DFT results

With rVV10, we obtain for Cr substituting for Ag in AgNCO (space group P21/m) (1 in 8) a net spin moment of the cell of 5 μB and a largest spin moment on one atom of 3.518 μB.
With r2SCAN+rVV10, we obtain for a zinc dopant on a gallium site in a sheet of HgGaTeI (substitution level 1/9) a net spin moment of the cell of 1 μB and a largest spin moment on one atom of 0.130 μB.
Calculations on a neutral missing gallium atom (site 2 of 8) in Ga8Se3S5 (space group P1) (32-atom supercell) with rVV10 (remark: doubtful: the moment doesn't fit the electron count, so bands are partly filled on this k-mesh) yield a net spin moment of the cell of 0.557 μB and a largest spin moment on one atom of 0.137 μB.
Calculations on a molybdenum dopant on a vanadium site in Sr3V2O8 (strontium vanadium oxide) (space group R-3m) (substitution level 1/4) with vdW-DF yield a net spin moment of the cell of 1 μB and a largest spin moment on one atom of 0.589 μB.
With TASK, we obtain for an indium dopant on a silicon site (site 2 of 2) in alpha-Si3N4 (space group P31c) (substitution level 1/12) a net spin moment of the cell of 1 μB and a largest spin moment on one atom of 0.223 μB.
Calculations on an arsenic dopant on a sulfur site (next to 1 Hg and 3 Zn) in Cd2HgZn3S6 (cadmium mercury zinc sulfide) (space group P3m1) (substitution level 1/18) with r2SCAN+D3(BJ)-ATM (remark: doubtful: the moment doesn't fit the electron count, so bands are partly filled on this k-mesh) yield a net spin moment of the cell of 0.540 μB and a largest spin moment on one atom of 0.118 μB.
With r²SCAN, we obtain for a neutral missing oxygen atom (3-fold site) in BiFeAl2O6 (bismuth iron aluminum oxide) (space group R3) (40-atom supercell) (remark: not the ground state; doubtful: a label or description may not fit the structure that was computed) a net spin moment of the cell of 18 μB and a largest spin moment on one atom of 3.926 μB.
Calculations on an antimony dopant on a magnesium site (site 3 of 3) in Mg3Cd2Zn3S8 (magnesium cadmium zinc sulfide) (space group Pm) (substitution level 1/6) with SOGGA (remark: doubtful) yield a net spin moment of the cell of 0.334 μB and a largest spin moment on one atom of 0.079 μB.
Calculations on a neutral missing indium atom (site 1 of 2) in InGaN2 (indium gallium nitride) (space group Cc) (32-atom supercell) with DFT-LDA yield a net spin moment of the cell of 2.957 μB and a largest spin moment on one atom of 0.601 μB.
With HSEsol, we obtain for an indium dopant on an iron site (15-fold site) in eta-Fe5Si3 (substitution level 1/20) (remark: doubtful) a net spin moment of the cell of 39.48 μB.
Calculations on Ta substituting for Mo (site 1 of 2) in Gd2Mo3O12 (space group P-421m) (1 in 6) with r²SCAN yield a net spin moment of the cell of 29 μB and a largest spin moment on one atom of 6.748 μB.
With GGA-PBEsol, we obtain for a neutral missing zinc atom (site 1 of 3) in 6H-ZnS (space group P63mc) (36-atom supercell) (remark: doubtful) a net spin moment of the cell of 0.230 μB and a largest spin moment on one atom of 0.032 μB.
With DFT-LDA, we obtain for a neutral missing indium atom (next to 1 Ga and 3 S) in InGaSSe (space group R3m) (32-atom supercell) (remark: doubtful) a net spin moment of the cell of 0.000 μB and a largest spin moment on one atom of 0.000 μB.
Calculations on a neutral Rb vacancy in RbLiCl2 (space group Cmcm) (48-atom cell) with GGA-PBEsol (remark: doubtful: the moment doesn't fit the electron count, so bands are partly filled on this k-mesh) yield a net spin moment of the cell of 0.889 μB and a largest spin moment on one atom of 0.045 μB.
Calculations on a neutral native nitrogen interstitial in AlB3N4 (space group P-43m) (32-atom supercell) with PBEsol+D3(BJ) yield a net spin moment of the cell of 0.978 μB and a largest spin moment on one atom of 0.498 μB.
Calculations on Br substituting for O (2-fold site) in YC3O6H3 (space group R3m) (1 in 12) with rev-vdW-DF2 yield a net spin moment of the cell of 1 μB and a largest spin moment on one atom of 0.340 μB.